An O atom (bonded to 1 In, 1 Ga and 2 Zn; to 1 In, 1 Ga and 1 Zn without the defect; 2.59 Å from the defect) at interstitial H (charge -1; as H on metal; nearest metals Zn at 1.8 Å, In at 1.9 Å, Zn at 2.5 Å, In at 3.4 Å and Zn at 3.5 Å) in InGaZnO₄ quenched into the amorphous state at 3 K ps⁻¹ was studied in r2SCAN (remark: not checked against measurements; a learned potential made the glass; usually not the lowest form at this charge; includes a lasting rearrangement of the glass; without the cell's charged background, about 0.2 eV higher per unit of positive charge; with the core hole its sign may differ), where its initial-state O 1s core-level binding energy shift relative to the O average in the defect-free film equals -0.53 eV and its initial-state O 1s core-level binding energy shift relative to the same atom in the defect-free structure equals 0.12 eV.